First-principles data

## the aqueous cleavage of the Si-O bond of Si(C(CH3)3)(CH3)2-OSiH3 (a cluster model of a silylated oxide or low-k film) by H3PO4, 3 further explicit waters, etchant at 1 mol/L, direct path with no adduct
ωB97M-V/SMD//B3LYP-D4 results
remark: this method missed its lab check
Gibbs energy of the reactant complex relative to the separated reactants (25 °C): 26.0 kJ/mol
Gibbs energy of the transition state relative to the separated reactants (Si-O forms, Si-O breaks and 3 H transfers, 25 °C): 127.9 kJ/mol
Gibbs energy of the product complex relative to the separated reactants (25 °C): 14.4 kJ/mol

## reaction of the HF₂⁻ anion with Ge(OH)₃–OGe(OH)₃ (model compound for GeO₂) that cleaves the Ge–O linkage in water, explicit solvation by 2 further H2O, 1 mol dm⁻³ etchant, by an associative mechanism
PBE0-D3(BJ)/SMD//B3LYP-D4 results
remark: this method missed its lab check
Gibbs energy of the reactant complex relative to the separated reactants (25 °C): -7.6 kJ/mol
Gibbs energy of the first transition state relative to the separated reactants (Ge-F forms and H transfer, 25 °C): 10.3 kJ/mol
Gibbs energy of the intermediate relative to the separated reactants (adduct, 25 °C): 3.5 kJ/mol
Gibbs energy of the second transition state relative to the separated reactants (Ge-O breaks and H transfer, 25 °C): 14.9 kJ/mol
Gibbs energy of the product complex relative to the separated reactants (25 °C): -18.6 kJ/mol

## the aqueous oxidation of the Si-Sb bond of SiH2(OH)-SbH2 (a cluster model of antimony-doped silicon) by ClO⁻, 3 further explicit waters, etchant at 1 mol/L, one-step oxidation
PBE0-D3(BJ)/SMD//B3LYP-D4 results
remark: this method missed its lab check
Gibbs energy of the reactant complex relative to the separated reactants (25 °C): 16.4 kJ/mol
Gibbs energy of the transition state relative to the separated reactants (Si-O forms, Sb-O forms, Si-Sb breaks and O-Cl breaks, 25 °C): 43.0 kJ/mol
Gibbs energy of the product complex relative to the separated reactants (25 °C): -369.9 kJ/mol

## solution-phase oxidation by HO₂⁻ of the Si–Si linkage in SiH(SiH₃)₂–SiH₃ (a cluster mimicking silicon, with water as solvent), explicit solvation by 2 extra waters, 1 molar etchant, oxidation in more than one elementary step
r2SCAN-D4/SMD//B3LYP-D4 results
remark: this method missed its lab check
Gibbs energy of the reactant complex relative to the separated reactants (25 °C): 28.5 kJ/mol
Gibbs energy of the first transition state relative to the separated reactants (Si-O forms, 25 °C): 34.5 kJ/mol
Gibbs energy of the intermediate relative to the separated reactants (with the bond whole, 25 °C): 17.8 kJ/mol
Gibbs energy of the second transition state relative to the separated reactants (Si-O forms, Si-Si breaks, O-O breaks and H transfer, 25 °C): 18.6 kJ/mol
Gibbs energy of the product complex relative to the separated reactants (25 °C): -473.5 kJ/mol

## the aqueous cleavage of the In-O bond of In(OH)F(H2O)-OIn(OH)2(H2O) (a cluster model of In2O3) by HCl, 3 further explicit waters, etchant at 1 mol/L, its parts already together, a path on which the metal first binds the new group
ωB97M-V/C-PCM//B3LYP-D4 results
remark: this method missed its lab check; includes the metal's uptake of water; the metal may hold too few waters; forms with a further bridge, which can be much lower, were left out
Gibbs energy of the reactant complex relative to the separated reactants (25 °C): -138.1 kJ/mol
Gibbs energy of the first transition state relative to the separated reactants (In-Cl forms, 25 °C): -119.7 kJ/mol
Gibbs energy of the intermediate relative to the separated reactants (with the bond whole and a new group other than water on the metal, 25 °C): -166.5 kJ/mol
Gibbs energy of the second transition state relative to the separated reactants (In-O breaks, 25 °C): -122.4 kJ/mol
Gibbs energy of the product complex relative to the separated reactants (25 °C): -142.3 kJ/mol

## Si–O bond hydrolysis of Si(OH)₂F-OH in water, neat H₂O, associative path, 3 added explicit H₂O
PBE0-D3(BJ)/SMD//B3LYP-D4 results
remark: this method missed its lab check
Gibbs energy of the reactant complex relative to the separated reactants (25 °C): 1.4 kJ/mol
Gibbs energy of the first transition state relative to the separated reactants (Si-O forms, 25 °C): 39.7 kJ/mol
Gibbs energy of the first intermediate relative to the separated reactants (adduct, 25 °C): 35.9 kJ/mol
Gibbs energy of the second transition state relative to the separated reactants (2 H transfers, 25 °C): 52.6 kJ/mol
Gibbs energy of the second intermediate relative to the separated reactants (adduct, 25 °C): 42.2 kJ/mol
Gibbs energy of the third intermediate relative to the separated reactants (adduct, 25 °C): 32.8 kJ/mol

## aqueous oxidation of the Si-Si bond of SiH(OH)-SiH2 in the ring SiH(OH)(SiH2)5 (a cluster model of amorphous silicon) by H2O2, explicit solvation by 3 extra waters, 1 molar etchant, oxidation in more than one elementary step
ωB97M-V/SMD//B3LYP-D4 results
remark: this method missed its lab check
Gibbs energy of the reactant complex relative to the separated reactants (25 °C): 19.4 kJ/mol
Gibbs energy of the first transition state relative to the separated reactants (Si-O forms and 3 H transfers, 25 °C): 89.4 kJ/mol
Gibbs energy of the intermediate relative to the separated reactants (adduct, 25 °C): 71.9 kJ/mol
Gibbs energy of the second transition state relative to the separated reactants (Si-O forms, Si-Si breaks, O-O breaks and 2 H transfers, 25 °C): 87.7 kJ/mol
Gibbs energy of the product complex relative to the separated reactants (25 °C): -499.2 kJ/mol

## the aqueous cleavage of the Si-O bond of Si(OH)3-OSi(OH)3 (a cluster model of SiO2) by HF, 4 further explicit waters, etchant at 1 mol/L, associative path
LC-ωPBE-D3(BJ)/SMD//B3LYP-D4 results
remark: this method missed its lab check
Gibbs energy of the reactant complex relative to the separated reactants (25 °C): 19.1 kJ/mol
Gibbs energy of the first transition state relative to the separated reactants (Si-F forms, 25 °C): 60.0 kJ/mol
Gibbs energy of the first intermediate relative to the separated reactants (adduct, 25 °C): 29.4 kJ/mol
Gibbs energy of the second transition state relative to the separated reactants (H transfer, 25 °C): 37.2 kJ/mol
Gibbs energy of the second intermediate relative to the separated reactants (adduct, 25 °C): 38.5 kJ/mol
Gibbs energy of the third transition state relative to the separated reactants (Si-O breaks, 25 °C): 43.8 kJ/mol